{"formula": "the reaction BI3* → BI2* + I* on Mo(321)", "xc": "harmonic transition-state theory on rev-vdW-DF2", "remark": "this method missed its lab check on barriers; the saddle is mainly another motion than the bond's breaking; a reactant or product has no intact minimum; further bonds break past the saddle", "log10 of the reaction probability per collision from the gas (300 °C)": 0.0}
{"formula": "cubic GaP", "case": "Zr-on-Ga substitution (Zr_Ga), charge -1, spin 1, about Td symmetry, nucleus: P with 4 Ga at 2.35 to 2.36 Å, 9.74 Å from the atom with the most spin, mean of 12 alike", "xc": "r2SCAN on HSE06 geometries", "remark": "the isotropic part lacks core polarization", "isotropic ³¹P hyperfine coupling a [MHz]": 2.82, "axial ³¹P hyperfine coupling b (A∥ = a + 2b) [MHz]": 0.15}
{"formula": "bare a-HfO2 surface", "case": "surface O atom (bonded to 2 Hf, and to Hf of the adsorbate; 0.5 Å below the adsorbate-free surface's top heavy atom) beside reacted HfCl4 (split into Cl3Hf (on Hf and O) and Cl (on Hf)), coverage 0.84 per nm²", "xc": "r2SCAN+rVV10", "remark": "one small patch, and a learned potential made the glass; other products may be lower", "shortest bond length O-Hf [Å]": 2.18, "longest bond length O-Hf [Å]": 2.25, "bond length O-Hf (to the adsorbate) [Å]": 1.94}
{"formula": "amorphous In-Zn oxide (In:Zn = 1:2)", "case": "O atom (bonded to 1 In and 3 Zn; 3.08 Å from the defect) at an O vacancy holding one H (charge -1; as H on metal; the missing O was bonded to 3 In and 1 Zn; nearest metals In at 2.2 Å, In at 2.2 Å, Zn at 2.3 Å, In at 2.3 Å and In at 3.1 Å)", "xc": "HSE06 on r2SCAN geometries", "remark": "such values missed their lab check; a learned potential made the glass; it may ionize in a larger cell; metals trap two of the electrons, and in HSE06 such forms are almost never as stable as charge +1", "quadrupole coupling C_Q of ¹⁷O [MHz]": -2.41}
{"formula": "orthorhombic (Pca2_1) HfO2(001) ferroelectric capacitor with Mo(110) electrodes at zero bias", "case": "8 cation planes thick, bcc Mo strained to fit the film, abrupt single-domain model, polarization counted from cubic fluorite, with 1/2 O removed for each outermost cation at its top interface, polarized toward the top interface, planes counted from the interface that the polarization points away from", "xc": "r2SCAN+rVV10", "remark": "not checked against measurements", "mean cation Bader charge in cation plane 7 [e]": 2.64, "mean cation Bader charge in cation plane 8 [e]": 2.04}
{"formula": "gaseous AlMe2(PH3)", "case": "name: dimethyl(phosphine)aluminium", "xc": "ωB97M-V//ωB97X-D3(BJ)", "root-mean-square radius of the extra electron's orbital in the fragmented anion [Å]": 2.3}
{"formula": "substitutional Nb on the Zr site in amorphous Zr41Si11N48", "case": "mean over sites", "xc": "r²SCAN", "remark": "not checked against measurements; a learned potential made the glass; sites were chosen for an easy hop of the host's atom", "binding energy to a neighbouring Zr vacancy (positive if they attract) [eV]": 0.02}
{"formula": "corundum (Al2O3)", "case": "defect pair of a Ga-on-Al substitution and a Si-on-Al substitution (Ga_Al–Si_Al), charge 0, spin 1/2, about C3 symmetry, nucleus: Si with 6 O at 1.81 to 1.82 Å, part of the defect, 2.9 Å from the atom with the most spin", "xc": "PBEsol on HSE06 geometries", "remark": "this charge is never the stable one; the isotropic part lacks core polarization", "isotropic ²⁹Si hyperfine coupling a [MHz]": 1.27, "axial ²⁹Si hyperfine coupling b (A∥ = a + 2b) [MHz]": -0.45}
{"formula": "CHC(ads) → C2(ads) + H(ads) on the Rh(100) surface", "xc": "optB88-vdW//rev-vdW-DF2", "remark": "not checked against measurements", "reaction energy (each species adsorbed separately) [eV]": 0.82}
{"formula": "Si-C bond breaking by acid hydrolysis (H3O⁺, aqueous) in the Si(OH)3-CH3 cluster model of a low-dielectric-constant organosilicate", "case": "1 further explicit water, etchant at 1 mol/L, dissociative path", "xc": "ωB97M-V/SMD//B3LYP-D4", "remark": "this method missed its lab check; no saddle was found, so a constrained structure stands in for it; with so few waters the separated reactants lie too high, so the etchant seems too reactive", "Gibbs energy of the third transition state relative to the separated reactants (Si-O forms and H transfer, 25 °C) [kJ/mol]": 151.8}
{"formula": "amorphous In-Ga-Zn-O (In:Ga:Zn = 1:3:6)", "case": "O atom (of a hydroxyl; neighbours Ga at 1.93 Å (which has 4 O), Ga at 1.98 Å (4 O); H at 0.975 Å; 0.98 Å from the defect) at interstitial H (charge +1; as a hydroxyl; nearest metals Ga at 2.4 Å, Ga at 2.5 Å, Zn at 2.8 Å, In at 3.4 Å and Zn at 3.5 Å)", "xc": "HSE06 on r2SCAN geometries", "remark": "such values missed their lab check; a learned potential made the glass", "quadrupole coupling C_Q of ¹⁷O [MHz]": 6.98, "field-gradient asymmetry η": 0.77}
{"formula": "BN", "sg": "F-43m", "case": "vacancy of N, net spin 0 μB at charge +3 and 1 μB at charge +2", "xc": "HSE06", "remark": "such values missed their lab check", "relaxation energy (charge +3, from the geometry of charge +2) [eV]": 0.93, "Huang Rhys factor (charge +3, from the geometry of charge +2)": 9.4, "effective phonon energy (charge +3, along the +3/+2 configuration coordinate) [meV]": 92, "relaxation energy (charge +2, from the geometry of charge +3) [eV]": 0.90, "Huang Rhys factor (charge +2, from the geometry of charge +3)": 9.1, "effective phonon energy (charge +2, along the +3/+2 configuration coordinate) [meV]": 91}
{"formula": "BCl3 on the W-ended clean WC(0001) slab", "case": "coverage 1.14 per nm², intact", "xc": "r2SCAN+rVV10", "remark": "this method missed its lab check; at best metastable, as a reacted form is lower in r2SCAN+rVV10", "adsorption energy (negative if bound) [eV]": -2.25}
{"formula": "pseudomorphic Al0.25Ga0.75N/GaN(0001)", "case": "Al atom (bonded to 4 N at 1.85 to 2.13 Å; 2.0 Å from the defect's centre; 3.3 Å into the Al0.25Ga0.75N from the interface at the Ga face (0001) of GaN) at interstitial H (charge +1; 5.3 Å into the Al0.25Ga0.75N from the interface at the Ga face (0001) of GaN) in a stack", "xc": "HSE06 ΔSCF", "remark": "atoms' shifts narrowly missed their lab check; one small model of the interface; the alloy is an ordered stand-in; the frozen core made Al's shifts 12% off in test molecules", "core-level Al 2p binding-energy shift (relative to the same atom without the defect) [eV]": 0.98}
{"formula": "Fd-3m diamond containing 2.8×10²¹ cm⁻³ of substitutional Sb (1.56% of all C sites)", "case": "periodic array of neutral dopants, at the undoped r2SCAN lattice, no spin-orbit coupling", "xc": "HSE06 on r2SCAN geometries", "remark": "not checked against measurements", "Fermi level above the conduction band edge (undoped host with as many electrons in rigid bands) [eV]": 0.431, "density of states at the Fermi level (undoped host with as many electrons in rigid bands) [per eV per cm³]": 1e+22}
{"formula": "4H-SiC", "sg": "P63mc", "case": "Ge on Si's site next to S on C's site, on the hexagonal site of C and the hexagonal site of Si, net spin 1 μB at charge +1 and 0 μB at charge 0", "xc": "HSE06", "remark": "the pair isn't bound at some charges; such energies were too low in their lab check", "vertical photoionization energy (electron release from charge 0) [eV]": 0.93, "vertical emission energy if radiative (hole capture at charge 0) [eV]": 2.21, "vertical photoionization energy (hole release from charge +1) [eV]": 3.11}
{"formula": "cubic ZnSe", "case": "vacancy on the Se sublattice (V_Se), in its lowest form at each charge", "xc": "r²SCAN", "remark": "not checked against measurements", "transition level above valence band (+2/0) [eV]": 1.05, "pressure coefficient of the transition level's height above the valence band (+2/0) [meV/GPa]": -154, "pressure coefficient of the transition level's depth below the conduction band (+2/0) [meV/GPa]": 219}
{"formula": "wurtzite AlN", "sg": "P63mc", "case": "Hf on Al's site next to Ti on Al's site, charge 0, spin 1, about C1 symmetry, nucleus: Al with 4 N at 1.85 to 1.90 Å, 3.15 Å from the atom with the most spin", "xc": "HSE06", "remark": "the isotropic part lacks core polarization", "isotropic ²⁷Al hyperfine coupling a [MHz]": 19.8, "axial ²⁷Al hyperfine coupling b (A∥ = a + 2b) [MHz]": 1.17}
{"formula": "Ga–Sb bond cleavage in Ga(OH)2(H2O)-SbH2 (a cluster model of GaSb) by HBr in aqueous solution", "case": "3 further explicit waters, etchant at 1 mol/L, its parts already together, a path on which the metal first binds the new group", "xc": "ωB97M-V/C-PCM//B3LYP-D4", "remark": "this method missed its lab check; includes the metal's uptake of water; the metal may hold too few waters", "Gibbs energy of the reactant complex relative to the separated reactants (25 °C) [kJ/mol]": -40.2, "Gibbs energy of the first transition state relative to the separated reactants (Ga-Br forms, 25 °C) [kJ/mol]": -22.1, "Gibbs energy of the first intermediate relative to the separated reactants (with the bond whole and a new group other than water on the metal, 25 °C) [kJ/mol]": -59.2, "Gibbs energy of the second transition state relative to the separated reactants (H transfer, 25 °C) [kJ/mol]": 60.3, "Gibbs energy of the second intermediate relative to the separated reactants (with the bond whole and a new group other than water on the metal, 25 °C) [kJ/mol]": 34.7, "Gibbs energy of the third transition state relative to the separated reactants (Ga-Sb breaks, 25 °C) [kJ/mol]": 23.2}
{"formula": "AlH2(hfac) adsorbed on Al/Cu-terminated θ-CuAl2(101)", "case": "hfac: hexafluoroacetylacetonate", "xc": "detailed balance with unit sticking on r2SCAN+rVV10//rev-vdW-DF2", "remark": "the same calculation in rev-vdW-DF2 missed its lab check on binding energies", "log10 of the desorption rate constant in s⁻¹ (200 °C)": -5.8, "log10 of the desorption rate constant in s⁻¹ (300 °C)": -1.5, "log10 of the desorption rate constant in s⁻¹ (400 °C)": 1.6}
{"formula": "amorphous Ga-Zn mixed oxide with a molar Ga-to-Zn ratio of 1:1", "case": "O atom (bonded to 2 Ga and 1 Zn; 2.75 Å from the defect) at an O vacancy holding two H (charge 0; as two H on metals; the missing O was bonded to 2 Ga and 1 Zn; nearest metals Ga at 1.8 Å, Zn at 2.0 Å, Zn at 3.0 Å, Zn at 3.1 Å and Ga at 3.2 Å)", "xc": "HSE06 on r2SCAN geometries", "remark": "such values missed their lab check; a learned potential made the glass; includes a lasting rearrangement of the glass", "quadrupole coupling C_Q of ¹⁷O [MHz]": 4.95}
{"formula": "PtAl2", "sg": "#225", "case": "solute In atoms, rich limits set by the pure elements or spontaneous vacancies, ignoring other compounds", "xc": "RPBE on r2SCAN geometries", "remark": "the same calculation in r2SCAN missed its lab check", "equilibrium activation energy of diffusion by Al vacancies, from its most stable site (Pt-rich) [eV]": 1.49, "equilibrium activation energy of diffusion by Al vacancies, from its most stable site (Al-rich) [eV]": 3.24}
{"formula": "substitutional defect Si_Se in an unsupported 1T-HfSe2 sheet one monolayer thick", "xc": "dielectric-dependent range-separated hybrid r2SCAN", "remark": "such values missed their lab check", "transition level above valence band (+2/+1) [eV]": 0.92, "transition level below conduction band (+2/+1) [eV]": 1.14, "transition level relative to the vacuum level (+2/+1) [eV]": -5.58, "transition level above valence band (+1/0) [eV]": 1.12, "transition level below conduction band (+1/0) [eV]": 0.93, "transition level relative to the vacuum level (+1/0) [eV]": -5.37}
{"formula": "bixbyite In2O3", "sg": "#206", "case": "defect pair of a Mg-on-In substitution and a Mo-on-In substitution (Mg_In–Mo_In), in its lowest form at each charge", "xc": "r²SCAN", "remark": "the supercell may bias an open shell's anisotropy; not checked against measurements", "lowest principal value of the elastic dipole (positive if it expands the crystal) (charge +1, Fermi level at the valence band top) [eV]": -9.6, "middle principal value of the elastic dipole (positive if it expands the crystal) (charge +1, Fermi level at the valence band top) [eV]": -8.6, "highest principal value of the elastic dipole (positive if it expands the crystal) (charge +1, Fermi level at the valence band top) [eV]": -6.5}